Compound	Symmetry	Theory	Remark	Formation energy [eV per atom]
Nb2V3Ru	Cmmm	DFT (r2SCAN)	-	-0.2
In2Ga2TeS3	Fmm2	DFT (r2SCAN)	-	-0.6
V2WB6	P6/mmm	TM	doubtful: it includes the strain energy of another functional's geometry	-0.6
MgZnSSe	Pm	DFT (PBEsol)	-	-1.0